Computed values

Within HISS, YMn2Ga2C (#123) (-3% uniaxial strain parallel to [100]) is found to have a near-Fermi-level density of states (DOS, window half-width ≈ 0.2 eV) of 0.287 states/eV per atom, a spin polarization near the Fermi level of -6.22 %, a largest atomic spin magnetic moment of 3.516 μ_B, a strain energy per atom of 9.039 meV/atom and a uniaxial stress σ (positive in tension) of -6.112 GPa. Within PET-OMat-S (machine-learned potential), CdPb3Se4 (#221) is found to have a G_H of 23.79 GPa, a modulus of elasticity (Hill average) of 61.33 GPa, a highest Gamma-point phonon wavenumber of the calculated cell of 89.03 cm⁻¹, a Poisson's ratio (Voigt–Reuss–Hill average) of 0.289, a longitudinal sound speed in the polycrystalline material of 3.246 km/s and a polycrystalline transverse sound velocity of 1.769 km/s. Mo2Co3Ag (#187) (cell parameters taken from Mo2Co3Ni) was studied in r2SCAN-L, where its near-Fermi-level density of states (DOS, window half-width ≈ 0.2 eV) equals 0.890 states/eV per atom, its spin polarization near the Fermi level equals -15.10 % and its largest atomic spin magnetic moment equals 1.130 μ_B. MAX-phase Nb2GaC was studied in DFT-r2SCAN, where its phonon-limited in-plane resistivity ρ_ab at room temperature equals 18.68 μΩ cm, its e-ph resistivity at room temperature (I ∥ c) equals 52.81 μΩ cm, its electron-phonon coupling parameter equals 0.427 and its electron mean free path λ (300 K) equals 5.964 nm. Measurements on YAlO3 (Pnma) at ambient pressure find a static permittivity of 16 (300 K, at 10 GHz). YAP (YAlO3) (3 GPa) was studied in DFT-PBEsol, where its total (electronic + ionic) dielectric constant equals 16.5. Within DFT-r2SCAN, Zn2ScPd3 (#123) (cell parameters taken from Mg2ScPd3) is found to have a calculated band gap of 0.00 eV. Hg2Zn2Se3Te (#115) was studied in Stillinger-Weber (force field), where its C44 equals 22.04 GPa, its Poisson's ratio (Voigt–Reuss–Hill average) equals 0.345, its longitudinal sound speed in the polycrystalline material equals 3.412 km/s, its polycrystalline transverse sound velocity equals 1.659 km/s and its θ_D from elastic constants equals 186.2 K. CaIrP (#187) was studied in DFT-r2SCAN, where its near-Fermi-level density of states (DOS, window half-width ≈ 0.2 eV) equals 0.633 states/eV per atom, its Fermi velocity averaged over the Fermi surface equals 5.384 10⁵ m/s, its orientationally averaged unscreened plasma frequency equals 6.057 eV, its ħω_p,ab equals 7.221 eV, its ω_p ∥ c equals 2.407 eV and its directionally averaged resistivity–mean free path product equals 10.12 10⁻¹⁶ Ω m².